Calculated properties

Formula  Space group  Case  Functional  Remark  Result
GaAlO$_3$  No. 8  -  SevenNet-l3i5 (machine-learned potential)  -  formation energy from the elements -2.42 eV per atom
WSe2  -  sheet, two layers, turned 180°, Se over a hollow  HSE06  doubtful: the step to a band edge, which was taken from another method's bands, may not hold here  calculated lowest direct band-gap energy E$_{dir}$ 2.212 eV
MoWAl$_2$N$_4$  No. 156  2/2 superlattice  PBEsol  -  density of electronic states g(E) within roughly 0.4 eV on either side of the Fermi level 0.585 states/eV per atom
ScBiSe$_2$Te  -  2D sheet  PBE+D3(BJ)  -  formation energy from the elements -0.79 eV per atom
Hf$_2$N$_2$IBr  -  2D sheet  AM05  doubtful  valence band maximum below the vacuum level 5.23 eV
GaSe  -  sheet  revPBE+D3(BJ)  doubtful: it includes the strain energy of another functional's geometry  formation energy from the elements -0.46 eV per atom
GeSb2Se4  -  sheet  rev-vdW-DF2  -  formation energy from the elements -0.20 eV per atom
GaAlAsP  No. 160  4/4 superlattice  PBE+D3  -  mean atomic volume 21.9 A^3/atom